DFT results

PET-OMAD-S (machine-learned potential) run on Mg4GeSn in R-3m finished: energy of formation = -0.24 eV/atom
LDA run on tetragonal BaSr₂La in P4/mmm (remark: doubtful: it includes the strain energy of another functional's geometry) finished: energy of formation = 0.14 eV/atom
HSE06 run on orthorhombic TaMoW₆ in Cmmm (remark: doubtful: it includes the strain energy of another functional's geometry) finished: energy of formation = -0.05 eV/atom
r²SCAN run on TaV3Rh4 in I4/mmm finished: energy of formation = -0.41 eV/atom
PBEsol run on Ca4MgCdPd4 in C2/m finished: energy of formation = -0.63 eV/atom
LDA run on rhombohedral Y₄Te₃ in R-3m finished: energy of formation = -1.17 eV/atom
HSE06 run on hexagonal strontium monoxide (SrO) in P6₃/mmc, input structure: wurtzite (B4) (remark: doubtful: it includes the strain energy of another functional's geometry) finished: energy of formation = -2.73 eV/atom; vs experimental value: SrO (NaCl type, Fm-3m): formation enthalpy = -3.068 eV/atom (298 K)
PBEsol run on PbMg2SeTe2 in Cm finished: energy of formation = -0.68 eV/atom
r²SCAN run on rhombohedral In₄AlP₅ in R3m finished: energy of formation = -0.43 eV/atom
HSE06 run on FrOsF6 in R-3m finished: energy of formation = -2.30 eV/atom
PBEsol run on orthorhombic Ti₂InB₂ in Cmmm finished: energy of formation = -0.70 eV/atom
MACE-MPA-0 (machine-learned potential) run on tetragonal Sc₄TiO₄ in I4/m finished: energy of formation = -2.66 eV/atom
LDA run on rhombohedral Pb₃ZnS₂Se₂ in R3m finished: energy of formation = -0.51 eV/atom
PET-OMAD-S (machine-learned potential) run on monoclinic Ba₂MgAl₂As₄ in C2/m finished: energy of formation = -0.81 eV/atom
r²SCAN run on tetragonal Ba₂Sc₂O₅ in P4/mmm finished: energy of formation = -3.40 eV/atom
PET-OMat-S (machine-learned potential) run on tetragonal CuTa₂Sb₃ in P-4m2 finished: energy of formation = -0.03 eV/atom